Simulation summary

ordered Hf₂.₅Ti₀.₅In (C222, #21); r²SCAN; highest Gamma-point phonon wavenumber of the calculated cell 218.7 cm⁻¹; mixing energy relative to Ti₃In and Hf₃In in the I4/mmm structure 15.50 meV atom⁻¹
Pd₇NiFe (Fmm2, #42); r²SCAN (remark: doubtful: the run may have ended in a false, metastable or unconverged electronic or spin state); highest Gamma-point phonon wavenumber of the calculated cell 224.2 cm⁻¹